Calculated properties

r2SCAN+rVV10//rev-vdW-DF2 run on CH3* → CH2* + H* on CH3-precovered Mo(321) (7.2 CH3/nm²), 1.11 nm² cell (remark: not checked against measurements; the search may have missed a lower arrangement of the layer) finished: reaction energy (each species adsorbed separately) = -0.55 eV